Simulation summary

formula, symmetry, case, functional, Bader charge on N [e], N Bader volume [Å3]
orthorhombic TiSi2, Cmcm, "N at a vacancy trap on the Si sublattice, the lowest of the inequivalent Si sites, N next to 3 Si and 2 Ti", r2SCAN, -2.31, 11.8